DFT results

Within rev-vdW-DF2//r2SCAN+rVV10, the reaction O-H* + MoCl5 → O-MoCl4* + HCl at a full inhibitor layer of bis(dimethylamino)dimethylsilane (bound by SiMe2(NMe2)2 + H* → SiC4H12N* + C2H7N; 0.7 per nm²) on methylated amorphous SiO₂ as a model for SiOCH, with 2.8 Si–CH₃ nm⁻² and 1.4 OH nm⁻² (1.45 nm² supercell) (remark: not checked against measurements; its electronic state is in doubt; one patch of a glass that a learned potential made; the adsorbed precursor is ionized, so this holds only at about one per cell; the slab may have a lower form) is found to have an activation energy from the adsorbed state of 2.29 eV.
The reaction O-H* + SiH2Cl2 → O-SiH2Cl* + HCl (first ligand exchange) on Si(100)-2×1 slab with one OH on every dimer atom on one side of the row and one H on every dimer atom on the other (1.18 nm² supercell) was studied in RPBE//r2SCAN+rVV10 (remark: r2SCAN+rVV10 missed its lab check on barriers), where its energy barrier relative to the adsorbed reactants equals 0.71 eV, its barrier height measured from the separated reactants equals 0.91 eV, its E_a,rev (from adsorbed products) equals 0.59 eV and its effective activation barrier E_eff (maximum height of any state above any preceding state, desorption included) equals 0.91 eV.